Computed values

[r²SCAN] interstitial H near the interface of amorphous Al2O3 on amorphous InGa3Zn2O8, 1.3 Å into the amorphous InGa3Zn2O8 from interface 2, bonded to 1 O at charge +1, bonded to 1 Ga + 1 In at charge -1, Fermi level at the VBM of amorphous InGa3Zn2O8, against H2 molecules (remark: one site in one model; not checked against measurements): formation energy, charge state +1 = -2.17 eV, formation energy, charge state 0 = 2.30 eV
[PBEsol ΔSCF on r2SCAN+rVV10 geometries] clean (0001) face of Al₂O₃ in the alpha phase, O atom (bonded to C, and to Al of the surface) of intact adsorbed EtCOOH, at a coverage of 0.73/nm² (remark: at best metastable, as a reacted form is lower; less sure, as electrons probably drifted into a level that the hole pulls down): O 1s XPS peak position on a binding-energy scale zeroed at the adsorbate-free surface's vacuum level and calibrated with one measured line = 539.37 eV, O 1s relative binding energy (substrate line set to zero) = 3.91 eV
[r2SCAN+rVV10//rev-vdW-DF2] H(ads) on Ru(0001) with an existing CO coverage of 3.8 nm⁻², simulation cell of 1.59 nm² in the surface plane (remark: the same calculation in rev-vdW-DF2 missed its lab check on clean surfaces): ΔE_form, H₂(g) reference = -0.66 eV
[r2SCAN+rVV10//rev-vdW-DF2] BO(ads) on Rh(211) (remark: the same calculation in rev-vdW-DF2 missed its lab check; the slab's lower magnetic state isn't used): energy of formation from BH₃(g), H₂O(g) and H₂(g) = -3.08 eV
[LC-ωPBE-D3(BJ)/SMD//B3LYP-D4 with no outer waters] aqueous conversion of [Hf(C2H3O2)2(OH)2(H2O)2] (pentagonal bipyramidal, singlet, ligand bound by 3 carboxyl O) to [Hf(C2H3O2)2(OH)2(H2O)] (pentagonal bipyramidal, singlet, ligand bound by 4 carboxyl O), balanced by liquid water; ligand, in any protonation state: acetate (remark: not checked against measurements): standard free energy change ΔG° at 25 °C = 1.7 kJ mol⁻¹
[r2SCAN+rVV10//rev-vdW-DF2] the reaction SiBr3CH3* → SiBr2CH3* + Br* on Si-terminated Mo3Si(110) (remark: the same calculation in rev-vdW-DF2 missed its lab check; an adsorbed state has a lower form, perhaps behind a barrier; DFT didn't follow the whole path): forward barrier E_a,fwd, referenced to the adsorbed reactant = 0.27 eV
[r2SCAN with semicore states] amorphous In-Ga-Zn-O (In:Ga:Zn = 4:1:1), In atom (bonded to 6 O at 2.11 to 2.34 Å), sample 1, generated by quenching, no defect introduced (remark: such values missed their lab check, which had only other elements; a learned potential made the glass; the sign means little, as η is near 1): QCC C_Q for In-115 = 210 MHz
[GGA-PBEsol] tetragonal (P42/nmc) Hf0.5Zr0.5O2 with Ga on 12.5% of the cation sites and compensating vacancies on 3.12% of the O sites, clamped to the polar phase's (111) plane at +2% biaxial strain, in its own lowest orientation, one quasi-random Hf14Zr14Ga4O62 cell (remark: the same calculation in r2SCAN+rVV10 missed its lab check; the tetragonal cell is distorted, and is tetragonal only on average): ε_r^S (static, mean) = 32.0, static ε^S_33 in the film frame, fourfold axis at ~55° to the film normal = 34.4, smallest principal value of ε_r^S (static) = 21.4, intermediate principal static dielectric constant at constant strain = 33.9, ε_max^S (static, largest principal value) = 40.7